DFT results

## RbK4CuBi2 (R-3m)
PET-MAD-S 1.6 (machine-learned potential) results
E_form: -0.43 eV/atom

## TaNb2WC4 (R-3m), R-3m order with 20% unlike pairs
MACE-MPA-0 (machine-learned potential) results
E_form: -0.38 eV/atom

## Pb2Cu2ZnO2S2 (I4/mmm)
HSE results
E_form: -0.72 eV/atom

## GaAlPBi (Pmn21)
r2SCAN+rVV10 results
E_form: -0.15 eV/atom

## CsMgF3 (Pm-3m), started as P4/mbm
r²SCAN results
E_form: -3.46 eV/atom

## Sb2STe2 (P2/m)
r2SCAN+D3(BJ) results
E_form: -0.16 eV/atom

## Ag5Sn (R32)
LDA results
remark: doubtful: it includes the strain energy of another functional's geometry
E_form: 0.00 eV/atom

## BaMn2PAs (I4mm)
MACE-MPA-0 (machine-learned potential) results
E_form: -0.70 eV/atom

## SrLa2SnO6 (R-3)
LAK results
E_form: -3.12 eV/atom

## Zr2V2C3 (R3m)
PET-OMAD-S (machine-learned potential) results
E_form: -0.57 eV/atom

## AuCu4Ni2 (P-1)
HSE results
E_form: 0.07 eV/atom

## BaPb2Te2Se (Immm)
r²SCAN results
E_form: -1.09 eV/atom

## KAlTe2 (I4/mcm)
r²SCAN results
E_form: -0.96 eV/atom

## Ga2InP2As (Pmm2)
PET-MAD-S 1.6 (machine-learned potential) results
E_form: -0.43 eV/atom

## LaHgPb (P63mc)
LAK results
E_form: -0.34 eV/atom

## SnPtSe4 (C2/m)
SCAN+rVV10 results
E_form: -0.45 eV/atom